Simulation summary

When an O atom (bonded to 1 In, 1 Ga and 2 Zn; 3.45 Å from the defect) at interstitial H (charge +1; as a hydroxyl; nearest metals Ga at 2.3 Å, Ga at 2.7 Å, Zn at 2.7 Å, In at 2.8 Å and Zn at 3.0 Å) in amorphous InGaZnO4 (cooled at 270 K/ps) is calculated with HSE06 on r2SCAN geometries (remark: such values missed their lab check; a learned potential made the glass), the quadrupole coupling C_Q of ¹⁷O is 1.89 MHz.